First-principles data

1. orthorhombic ordered Hf0.75Zr0.25O2 [Amm2], +0.8% uniaxial strain along [100]: HSE06@PBE computed E_gap 6.33 eV
2. orthorhombic TiWO4 [Cmmm], +1% uniaxial strain along [010]: PBE mean atomic volume 11.2 A^3/atom